the reaction CH2CCCCH2* → CH2CC* + CH2C* on ScSi(010) was studied in non-spin-polarized r2SCAN+rVV10//rev-vdW-DF2 in VASP (remark: the same calculation in rev-vdW-DF2 missed its lab check; these minima needn't be the lowest), where its forward activation energy from the local minimum immediately preceding the transition state equals 1.175 eV and its reverse activation barrier from the local minimum immediately after the transition state equals 0.742 eV. the reaction CCHCHCHCC* → CCHCHCHC* + C* on RuAl(110) was studied in non-spin-polarized r2SCAN+rVV10//rev-vdW-DF2 in VASP (remark: the same calculation in rev-vdW-DF2 missed its lab check; these minima needn't be the lowest), where its forward activation energy from the local minimum immediately preceding the transition state equals 0.402 eV and its reverse activation barrier from the local minimum immediately after the transition state equals 1.081 eV.